Computed values

thermal ALD process for TiSi2 with a TiI4 dose, then a Si2H6 dose, on Si/Ti-terminated C54-TiSi2(131) (cell axes a < b < c), doses: 10 Pa for 2 s then 100 Pa for 10 s, with 5 s purges by a mean-field microkinetic model on optB88-vdW//rev-vdW-DF2 (worse than guessing on published processes) (remark: this model missed its lab check; some by-products' volatility is assumed; saturation is unsure, as dense layers rebuild the surface; no growth of TiSi2; that may be false, as this functional puts deposition too far uphill) -> net Si gain per ALD cycle at a substrate temperature of 100 °C 0.00 atoms/nm², net Ti gain per ALD cycle at a substrate temperature of 100 °C 0.00 atoms/nm², net Si gain per ALD cycle at a substrate temperature of 200 °C 0.00 atoms/nm², net Ti gain per ALD cycle at a substrate temperature of 200 °C 0.00 atoms/nm², net Si gain per ALD cycle at a substrate temperature of 300 °C 0.22 atoms/nm², net Ti gain per ALD cycle at a substrate temperature of 300 °C 0.11 atoms/nm²